Calculated properties

When the reaction Mo((CH3)3CN)2(N(CH3)2)2(g) + 2 SiH2I2(g) → MoSi2(s) + 2 CH3C(CH2)CH3(g) + 2 CH3NCH2(g) + 4 H2(g) + 2 I2(g) + N2(g) is calculated with RPBE//rev-vdW-DF2 (remark: this method missed its lab check, putting depositions too far uphill), the ΔE_rxn (electronic) is 3.81 eV, the reaction free energy at 200 °C with each gas at 1 bar is -2.13 eV, the reaction free energy at 300 °C with each gas at 1 bar is -3.19 eV and the reaction free energy at 400 °C with each gas at 1 bar is -4.25 eV. We ran optB88-vdW//rev-vdW-DF2 on I atom transfer from adsorbed MoO2I2 to the Si-terminated Mo5Si3(110) surface, leaving MoO2I* (remark: the same calculation in rev-vdW-DF2 missed its lab check; close to its periodic image, so may depend on the cell's size; it probably has a faster way to split; no saddle, as the path falls straight to the products) and found that its E_max(proposed path) − E(adsorbed reactant) is 0.22 eV and its maximum energy along the proposed reaction path, relative to the gas-phase reactant is -3.13 eV. When Ir on the Al site (IrAl) in AlN (charge -1, spin 3/2, about C3v symmetry, nucleus: Al with 4 N at 1.84 to 1.91 Å, 3.01 Å from the atom with the most spin, mean of 3 alike) is calculated with r2SCAN on HSE06 geometries (remark: the isotropic part lacks core polarization), the isotropic hyperfine parameter a for ²⁷Al is 3.99 MHz and the b(²⁷Al) = (A∥ − A_iso)/2 is 0.54 MHz. When gaseous AlH2(NCO) (name: dihydrido(isocyanato)aluminium) is calculated with binary-encounter-Bethe (BEB) theory on G0W0 levels//ωB97X-D3(BJ) (remark: not checked against measurements), the total electron-impact ionization cross section Q_ion(100 eV) is 8.04 Å², the total electron-impact ionization cross section Q_ion(200 eV) is 6.48 Å², the total electron-impact ionization cross section Q_ion(500 eV) is 3.85 Å² and the total electron-impact ionization cross section Q_ion(1000 eV) is 2.35 Å². When the reaction Zr* + 4 F* + 2 CF3COOH(g) → Zr vacancy + ZrF2(CF3COO)2(g) + 2 HF(g) at a top Zr atom (originally bonded to 6 F) on ZrF4 (β polymorph), (100) surface (lateral cell area of 1.54 nm²) is calculated with HSE06-D3(BJ)//r2SCAN+rVV10 (remark: r2SCAN+rVV10 missed its lab check on which materials etch), the ΔE_overall per atom removed is 3.59 eV. We ran rev-vdW-DF2 on the reaction AlH3(N(CH3)3)* → AlH2(N(CH3)3)* + H* on Al-terminated RuAl(100) precovered with 1.9 dmbd per nm² (1.61 nm² cell, dmbd: 2,3-dimethylbutadiene) (remark: this method missed its lab check on clean surfaces' barriers; the clean surface's cell may differ in width) and found that its coverage-induced shift of the transition-state energy from its clean-surface value, both relative to the gas phase is 0.33 eV. When SiH3CH3 adsorbed on Si-terminated MnP-type RhSi(011) (axes b < a < c) precovered with 20.2 Rh per nm² (1.58 nm² cell) is calculated with RPBE//rev-vdW-DF2 (remark: the same calculation in rev-vdW-DF2 missed its lab check on clean surfaces; it may split as it lands), the ΔE_ads (negative for stable adsorption) is -0.50 eV and the adsorption energy difference from the bare surface (positive if weaker) is -0.67 eV. We ran ωB97M-V//ωB97X-D3(BJ) on the gas-phase dissociation Cu(acac)(py)⁻ → Cu(py) + acac⁻ (acac: acetylacetonato, py: pyridine) (remark: not checked against measurements) and found that its dissociation energy (T = 0 K) is 1.81 eV. When SiCl4 on Si-precovered (14.4 Si/nm²) Ru/Si-terminated CsCl-type RuSi(110) (simulation cell of 0.97 nm² in the surface plane) is calculated with rev-vdW-DF2, the net Bader charge of the adsorbate is -0.04 e, the work function change upon adsorption, ΔΦ is -0.05 eV and the wavenumber of the stiffest harmonic adsorbate mode is 593 cm⁻¹. When the reaction SiH3CH3* → CH3* + SiH3* on Ni-terminated δ-Ni2Si(100) (axes b < a < c) precovered with 2.9 PF3 per nm² (simulation cell of 1.05 nm² in the surface plane) is calculated with harmonic transition-state theory on r2SCAN+rVV10//rev-vdW-DF2 (remark: the same calculation in rev-vdW-DF2 missed its lab check on clean surfaces' barriers; it may split as it lands; the barrier may be too high, as the path starts above the reactants' lowest state; the layer rearranges into a higher form than its reference, and a lower one may exist), the decadic logarithm of the forward rate coefficient in s⁻¹ at 200 °C is -1.6, the decadic logarithm of the forward rate coefficient in s⁻¹ at 300 °C is 0.9 and the decadic logarithm of the forward rate coefficient in s⁻¹ at 400 °C is 2.6. When Sn impurity in TaN [P-6m2] (chemical potentials bounded by the elemental phases or spontaneous vacancy formation, competing compounds not considered) is calculated with optB86b-vdW on r2SCAN geometries (remark: not checked against measurements; this route is in doubt), the activation energy for interstitial diffusion at equilibrium under Ta-rich conditions, referenced to the most stable site is 13.65 eV and the activation energy for interstitial diffusion at equilibrium under N-rich conditions, referenced to the most stable site is 16.32 eV. We ran r2SCAN+rVV10 on a capacitor at V = 0 (film: wurtzite ZnO (0001), both electrodes: TiN (111) with Ti termination) (8 cation planes across the film, misfit taken up by straining the rock-salt TiN, single-domain configuration) (remark: not checked against measurements; an interface reacted; carriers spilled into the film in r2SCAN+rVV10, so barriers and fields reflect a pinned band edge, not the interface) and found that its zero-field Pz of the mid-film structure (layered hexagonal reference) is 86.5 μC/cm². When the reaction Ti(CH3)2Cp2(g) + SiHCl3(g) + 5 H2(g) → TiSi(s) + 6 C2H4(g) + 3 HCl(g) is calculated with optB88-vdW//rev-vdW-DF2 (remark: this method missed its lab check, putting depositions too far uphill), the ΔE_rxn (electronic) is 3.52 eV, the reaction free energy at 200 °C with each gas at 1 bar is 1.85 eV, the reaction free energy at 300 °C with each gas at 1 bar is 1.41 eV and the reaction free energy at 400 °C with each gas at 1 bar is 1.00 eV. When amorphous oxide of indium and silicon, metal atomic ratio 14:1 is calculated with r2SCAN meta-GGA (remark: a learned potential made the glass; this method missed its lab check), the density is 6.66 g/cm³. We ran r2SCAN meta-GGA on a Ga atom (neighbours O at 1.86, 1.88 and 1.91 Å; nearest metal Ga at 2.68 Å; 4.28 Å from the defect) with the most spin in its sphere at an O vacancy holding one H (charge 0; as H on metal; the missing O was bonded to 1 Ga and 3 Zn; nearest metals Zn at 1.5 Å, Ga at 2.0 Å, Zn at 2.5 Å, Ga at 3.1 Å and Zn at 3.1 Å) in a-In–Ga–Zn–O with cation ratio In:Ga:Zn = 1:3:6 (remark: not checked against measurements; a learned potential made the glass; this method's Ga and In couplings were 30 to 70% too small in two measured radicals; the isotropic part lacks core polarization; this form is never the stable one in HSE06) and found that its isotropic average Tr(A)/3 of the ⁶⁹Ga hyperfine tensor is 2194 MHz, its principal ⁶⁹Ga hyperfine coupling constant of smallest magnitude is 2125 MHz, its intermediate-magnitude ⁶⁹Ga A-tensor principal component is 2126 MHz and its largest-magnitude ⁶⁹Ga A-tensor principal component is 2331 MHz. When Fe on the Hf site (FeHf) in zircon-type HfSiO4 (q = -1, S = 5/2, near-D2d symmetry) is calculated with PBEsol on HSE06 geometries, the total spin population on the Fe atoms is 4.12 electrons, the total spin population on the Hf atoms is 0.02 electrons, the total spin population on the O atoms is 0.83 electrons and the total spin population on the Si atoms is 0.04 electrons. When a rearranged form of hydroxylated tetragonal SrTiO3(001), SrO-ended, with OH that bridge two Sr and lattice OH, after adsorbing 6.6 HF per nm² (1.21 nm² cell) is calculated with r2SCAN+rVV10 (remark: a rebuilt layer, which a real surface needn't reach; from a provisional projection), the avg. ICOHP (Ti–O back bonds, intact), before modification, surface Ti binding 1 added F is -4.83 eV and the mean ICOHP of the intact Ti–O back bonds after modification, for surface Ti bonded to 1 added F is -4.97 eV. When H3O⁺-assisted Si–O bond cleavage by H3PO4 in the low-k organosilicate cluster model Si(CH3)2(OH)-OSiH3 in aqueous solution (extra explicit H2O: 3, etchant: 1 mol/L, preassociated, pathway: direct, no adduct) is calculated with LC-ωPBE-D3(BJ)/SMD//B3LYP-D4 (remark: this method missed its lab check), the Gibbs free energy of association of the separated reactants into the reactant complex at 25 °C is 16.6 kJ mol⁻¹, the transition-state free energy relative to infinitely separated reactants at 25 °C (new Si–O bond forms as old Si–O bond breaks, with 2 H transfers) is 85.1 kJ mol⁻¹ and the Gibbs free energy change from the separated reactants to the product complex at 25 °C is 26.5 kJ mol⁻¹. We ran r2SCAN+rVV10 on a C atom (bonded to 3 H and Si; one of 3 alike) of intact adsorbed SiMe3Cl on bare hexagonal La2O3(0001) (coverage 0.83 per nm²) (remark: at best metastable, as a reacted form is lower) and found that its shortest C–H bond length is 1.09 Å, its C-H bond length (max) is 1.10 Å, its interatomic distance between bonded C and Si atoms is 1.87 Å and its height above the topmost non-hydrogen atom of the adsorbate-free surface is 2.7 Å. When vanadium on the Si site adjacent to F on the C site in 4H-SiC (4H polytype, charge +1, spin 3/2, on the hexagonal site of C and the quasi-cubic site of Si, about C1 symmetry, nucleus: V with 3 C at 2.00 to 2.04 Å and 1 F at 2.05 Å, part of the defect and with the most spin) is calculated with PBEsol on HSE06 geometries (remark: not checked against measurements; this charge is never the stable one; a state with opposed spins is lower; the ground state is unsure; the sign means little, as η is near 1), the ⁵¹V nuclear quadrupole coupling constant (NQCC) is -5.39 MHz. When Rh on the Ti site (RhTi) in rutile TiO2 [P42/mnm] (m = 2 μB (q = +1) and 1 μB (q = 0), metastable geometry for q = +1 and 0) is calculated with DD-r2SCAN (remark: depends on the cell's size; such values missed their lab check), the E_rel (q = +1, from the q = 0 geometry) is 0.65 eV, the S (q = +1, from the q = 0 geometry) is 14, the 1D effective phonon energy ħΩ, charge +1, +1/0 CCD is 35 meV, the E_rel (q = 0, from the q = +1 geometry) is 0.70 eV, the S (q = 0, from the q = +1 geometry) is 15 and the 1D effective phonon energy ħΩ, charge 0, +1/0 CCD is 35 meV. When a free-standing (-111) film of 6 cation layers cut from monoclinic (P21/c) ZrO2 (bare, doped with 2 Ga for Zr and 1 O vacancy per 44 Å² cell, dopants in the middle layers) is calculated with one-shot HSE06 on r2SCAN+rVV10 orbitals and geometries (remark: not checked against measurements; the k-mesh can miss a band edge), the ionization energy (IE) on the side with the higher vacuum energy is 7.63 eV, the ionisation energy I measured to the lower of the slab's two vacuum levels is 7.53 eV, the depth of the conduction band minimum below the higher of the two surface vacuum levels is 2.55 eV, the electron affinity Eea of the termination with the lower vacuum energy is 2.45 eV and the calculated band gap Eg (counting any surface states) is 5.08 eV. We ran LAK on r2SCAN geometries on a Ga atom (bonded to 5 O at 1.83 to 2.06 Å) in a-In–Ga–Zn–O with cation ratio In:Ga:Zn = 3:1:1 (melt-quench model no. 5, without defects) (remark: such values missed their lab check; a learned potential made the glass) and found that its ⁷¹Ga quadrupole coupling constant (C_Q) is 21.1 MHz. We ran DD-PBE0 on HSE06 geometries on the Co-Zn pair (Co(i)–Zn(Si)) in Si (charge 0, spin 1/2, about Cs symmetry, nucleus: Si with 4 Si at 2.36 to 2.39 Å and 1 Co at 2.81 Å, 2.81 Å from the atom with the most spin, mean of 2 alike) (remark: the ground state is unsure; may be spin-contaminated; the isotropic part lacks core polarization) and found that its ²⁹Si isotropic hf coupling (Axx + Ayy + Azz)/3 is -23.0 MHz and its ²⁹Si dipolar hyperfine coupling T (A∥ = a_iso + 2T) is 2.23 MHz.